a single interstitial Ir atom in a-HfAl2O5 (q = +3, midgap Fermi level, mean over the most stable site in each supercell) was studied in r²SCAN+rVV10 on r²SCAN geometries (remark: not checked against measurements; a learned potential made the glass; the glass settled further in some cells), where its E_sol (ref. bulk Ir) equals 4.78 eV and its incorporation energy relative to an isolated Ir atom equals -2.79 eV.
Within RPBE on r²SCAN geometries, Rh on N's site in TaN in P-6m2 (remark: not checked against measurements) is found to have a heat of solution of rhodium (references: bulk Rh, N2) of 8.55 eV.
Li substituting for Al (Li(Al)) in AlOs in #221 was studied in optB86b-vdW on r²SCAN geometries (remark: not checked against measurements), where its heat of solution of lithium (references: bulk Li and bulk Al) equals 2.15 eV.
Fe substituting for Ni (Fe(Ni)) in Al3Ni2 in #164 was studied in RPBE on r²SCAN geometries (remark: not checked against measurements), where its heat of solution of iron (references: bulk Fe and bulk Ni) equals 1.15 eV.
Within r²SCAN+rVV10, one Cl2 molecule in GeS2 (amorphous) (lowest-energy site in one cell, centered 1.41 Å from the nearest atom of the pristine glass, shortest contact Cl–S 2.76 Å) (remark: not checked against measurements; a learned potential made the glass; for the intact gas, which may also react with the glass) is found to have an E_sol (vs. free gas, < 0 if bound) of -0.52 eV and a ZPE correction to the solution energy of 0.02 eV.
S bound to the Si vacancy in Mo3Si in #223 (S coordination: 12 Mo, incl. E_f(V_Si) vs. elemental Si, S source: S2 gas) was studied in r²SCAN+rVV10 on rescaled r²SCAN geometries (remark: not checked against measurements), where its solution energy without ZPE correction equals 1.74 eV and its dissolution energy with r2SCAN zero-point correction equals 1.75 eV.
Sn on C's site in MoC in P-6m2 (rich limits set by the pure elements or spontaneous vacancies, ignoring other compounds) was studied in optB86b-vdW on r²SCAN geometries (remark: not checked against measurements), where its dissolution energy of Sn from bulk Sn (Mo-rich) equals 7.72 eV and its dissolution energy of Sn from bulk Sn (C-rich) equals 8.17 eV.
Within r²SCAN, an extra Co atom in amorphous SiOₓ with x = 1.5 (charge +1, Fermi level at mid-gap, mean over cells' lowest sites) (remark: not checked against measurements; the glass is a bond-switching model) is found to have an E_sol (ref. bulk Co) of 2.69 eV and an incorporation energy relative to an isolated Co atom of -1.94 eV.
Be substituting for W (Be(W)) in WN in #221 was studied in r²SCAN (remark: not checked against measurements), where its heat of solution of beryllium (references: bulk Be and bulk W) equals 2.03 eV.
a single interstitial La atom in a-TaC (relaxed from the largest voids, site-averaged) was studied in RPBE on r²SCAN geometries (remark: not checked against measurements; a learned potential made the glass; an estimate, as the glass settled further at some sites; the glass settled further at some sites), where its E_sol (ref. bulk La) equals -0.13 eV.
Within RPBE on rescaled r²SCAN geometries, S trapped at a vacancy of Ru in RuO2 in P42/mnm (S next to 3 O, including the vacancy's formation, S taken from S2 gas, removed Ru referred to the pure element) (remark: not checked against measurements; run without spin, though r2SCAN would give the crystal moments) is found to have a solution energy without ZPE correction of 1.87 eV and a dissolution energy with r2SCAN zero-point correction of 1.94 eV.
Within PBEsol on r²SCAN geometries, one additional Mo atom in a low-density amorphous SiO2 network (total cell charge 0, mean over cells of the lowest-energy site) (remark: not checked against measurements; the glass is a bond-switching model) is found to have an E_sol (ref. bulk Mo) of 5.61 eV and an incorporation energy relative to an isolated Mo atom of -1.50 eV.
Within r²SCAN+rVV10 on rescaled r²SCAN geometries, interstitial S in Ti in P63/mmc (most stable site, S next to 6 Ti, S taken from H2S with release of H2) (remark: not checked against measurements) is found to have a solution energy without ZPE correction of -2.02 eV and a dissolution energy with r2SCAN zero-point correction of -2.08 eV.
An interstitial Ir atom (Ir(i)) in Ta5N6 in #193 was studied in RPBE on r²SCAN geometries (remark: not checked against measurements), where its solution energy of Ir relative to bulk Ir equals 5.33 eV.
Cd substituting for Ti (Cd(Ti)) in TiN in #225 was studied in RPBE on r²SCAN geometries (remark: not checked against measurements), where its heat of solution of cadmium (references: bulk Cd and bulk Ti) equals 5.97 eV.
Within RPBE on r²SCAN geometries, K substituting for Hf (K(Hf)) in HfN in #225 (chemical-potential range limited by precipitation of the pure elements or by vacancies forming spontaneously, without other compounds as competing phases) (remark: not checked against measurements) is found to have a dissolution energy of K from bulk K (Hf-rich) of 3.51 eV and a dissolution energy of K from bulk K (N-rich) of 2.75 eV.
Within r²SCAN, Mo on Al's site in Ru2Al3 in I4/mmm (the lowest of the inequivalent sites, rich limits set by the pure elements or spontaneous vacancies, ignoring other compounds) (remark: not checked against measurements) is found to have a dissolution energy of Mo from bulk Mo (Ru-rich) of -0.09 eV and a dissolution energy of Mo from bulk Mo (Al-rich) of 1.19 eV.
Cl trapped at a vacancy of Al in V2AlC in P63/mmc (Cl next to 3 V, including the vacancy's formation, Cl taken from Cl2 gas, removed Al referred to the pure element) was studied in r²SCAN+rVV10 on rescaled r²SCAN geometries (remark: not checked against measurements), where its solution energy without ZPE correction equals 2.36 eV and its dissolution energy with r2SCAN zero-point correction equals 2.40 eV.
Within PBEsol on r²SCAN geometries, a single interstitial Ta atom in a-Ta36Si14N50 (relaxed from the largest voids, site-averaged) (remark: not checked against measurements; a learned potential made the glass; an estimate, as the glass settled further at some sites; the glass settled further at some sites) is found to have an E_sol (ref. bulk Ta) of -0.75 eV.
Interstitial F in VC in Fm-3m (most stable site, F takes a site of C and pushes that atom out, F next to 6 V and 4 C, host C displaced off the lattice sites, F taken from HF with release of H2) was studied in RPBE on rescaled r²SCAN geometries (remark: not checked against measurements; run without spin, though r2SCAN would give the crystal moments), where its solution energy without ZPE correction equals 2.94 eV and its dissolution energy with r2SCAN zero-point correction equals 2.89 eV.
Zr on Si's site in MoSi2 in I4/mmm (rich limits set by the pure elements or spontaneous vacancies, ignoring other compounds) was studied in r²SCAN (remark: not checked against measurements; may not be converged with the cell's size), where its dissolution energy of Zr from bulk Zr (Mo-rich) equals 1.30 eV and its dissolution energy of Zr from bulk Zr (Si-rich) equals 2.01 eV.
An interstitial Sn atom (Sn(i)) in Nb2N in #162 was studied in PBEsol on r²SCAN geometries (remark: not checked against measurements; a lower, disordered structure isn't counted; it pushes an atom of N off its site), where its solution energy of Sn relative to bulk Sn equals 8.47 eV.
Ag substituting for vanadium (Ag(V)) in VN in #187 (chemical-potential range limited by precipitation of the pure elements or by vacancies forming spontaneously, without other compounds as competing phases) was studied in optB86b-vdW on r²SCAN geometries (remark: not checked against measurements), where its dissolution energy of Ag from bulk Ag (V-rich) equals 6.79 eV and its dissolution energy of Ag from bulk Ag (N-rich) equals 4.06 eV.
a single interstitial Be atom in a-Ni55W45 (relaxed from the largest voids, site-averaged) was studied in r²SCAN (remark: not checked against measurements; a learned potential made the glass), where its E_sol (ref. bulk Be) equals -0.50 eV and its solution energy at the saddle point of the lowest-barrier hop, relative to bulk Be equals 0.79 eV.
Within optB86b-vdW on r²SCAN geometries, Ti substituting for Si (Ti(Si)) in RuSi in #221 (remark: not checked against measurements) is found to have a heat of solution of titanium (references: bulk Ti and bulk Si) of -0.88 eV.
Within RPBE on rescaled r²SCAN geometries, an interstitial O atom (O(i)) in TaTiN2 in #141 (lowest-energy configuration, first shell of O: 2 Ti + 2 Ta + 4 N, with respect to isolated O2) (remark: not checked against measurements; the real crystal is probably full of vacancies, unlike this ideal one) is found to have a solution energy without ZPE correction of 1.41 eV and a dissolution energy with r2SCAN zero-point correction of 1.48 eV.
Mo on Rh's site in RhAl in Pm-3m was studied in optB86b-vdW on r²SCAN geometries (remark: not checked against measurements), where its heat of solution of molybdenum (references: bulk Mo and bulk Rh) equals 2.06 eV.
Substitutional Pd (Pd(Re)) in Re in #194 was studied in r²SCAN (remark: not checked against measurements), where its solution energy of Pd relative to bulk Pd equals 0.07 eV.
Within HSE06 on r²SCAN geometries, an extra Ni atom in amorphous Al2SiO5 (charge +3, Fermi level at mid-gap, mean over cells' lowest sites) (remark: not checked against measurements; a learned potential made the glass) is found to have an incorporation energy relative to an isolated Ni atom of 0.76 eV.
Re substituting for Ti (Re(Ti)) in TiSi2 in #70 (chemical-potential range limited by precipitation of the pure elements or by vacancies forming spontaneously, without other compounds as competing phases) was studied in RPBE on r²SCAN geometries (remark: not checked against measurements), where its dissolution energy of Re from bulk Re (Ti-rich) equals 0.48 eV and its dissolution energy of Re from bulk Re (Si-rich) equals -1.07 eV.
a single interstitial Al atom in a-NbN (relaxed from the largest voids, site-averaged) was studied in r²SCAN (remark: not checked against measurements; a learned potential made the glass; an estimate, as the glass settled further at some sites; the glass settled further at some sites), where its E_sol (ref. bulk Al) equals -0.05 eV.
W substituting for Ni (W(Ni)) in Ni3Si in #221 was studied in optB86b-vdW on r²SCAN geometries (remark: not checked against measurements), where its heat of solution of tungsten (references: bulk W and bulk Ni) equals 1.76 eV.